{"formula": "Ga6PAs5", "sg": "C2", "case": "+3% uniaxial strain along [100]", "xc": "HSE06", "maximum distance from As to its first-shell neighbors [Å]": 2.484, "average transverse strain [%]": -0.732}